Computed values

According to r2SCAN, Al2B5 (space group R-3m) has a total magnetic moment per atom of 0.00 μB per atom.